First-principles data

1. BaTe₃ (barium tritelluride) in P4̄2₁m, (100) slab, 4.0 Å thick film: DFT-PBEsol surface energy γ 0.4 J/m2